Simulation summary

[r2SCAN] rearranged form of bare monoclinic HfO2(001), then modified (O replaced by 2 F: 5.7 per nm²), recoil ejection of HfF4 from the surface, kick along the outward normal to the group HfF4 as a whole with ligands that it shared with its neighbours, which has 3 Hf-O and 3 F-Hf bonds to the surface and whose Hf lies 1.69 Å below the highest atom, 1.06 nm² cell at 0 K: mean d_Hf-O to the surface prior to the kick = 2.23 Å, mean d_F-Hf to the surface prior to the kick = 2.08 Å, mean d_Hf-F within the group before the kick = 2.02 Å, net Bader charge on the group before the kick = -0.11 e, QTAIM charge of the kicked Hf atom prior to the kick = 2.74 e, average Bader charge on the bonded Hf neighbours prior to recoil = 2.68 e